Calculations on RbOsF6 in R-3m with HSE12 yield a computed bandgap energy of 4.36 eV.
Calculations on SiC in P42/mnm (-1% uniaxial strain along [100]) with PET-MAD-S 1.6 (machine-learned potential) yield an average κ_L at 300 K of 373.5 W m⁻¹ K⁻¹, a lattice thermal conductivity κ_⊥ (normal to c) at 300 K of 318.2 W m⁻¹ K⁻¹, a κ_L along the c axis at 300 K of 484.1 W m⁻¹ K⁻¹ and a directionally averaged lattice thermal conductivity at 300 K without isotope scattering of 405.4 W m⁻¹ K⁻¹. As measured, unstrained SiC (4H, P63mc) has a thermal conductivity of 345 W/(m K) (single crystal, along c, 300 K, semi-insulating). As measured, unstrained SiC (6H, P63mc) has a thermal conductivity of 4.9 W/(cm K) (300 K). As measured, unstrained SiC (hexagonal α, P63mc) has a thermal conductivity of 490 W/(m K) (single crystal, in the basal plane, 298 K).
With r²SCAN, we obtain for ZnO2 in Pa-3 a V/N of 9.7 Å^3/atom.
Calculations on ordered Mg0.75Hg0.25S0.25Se0.75 in Amm2 with LDA yield a v_t (polycrystal) of 1.762 km s⁻¹ and a Debye temperature Θ_D from the average sound velocity of 202.1 K.